Simulation summary

| Compound | Case | Functional | Substitution energy [eV] |
|---|---|---|---|
| rocksalt aluminum nitride | Sb_{Al} defect, 1 in 27 | OFR2 | 8.90 |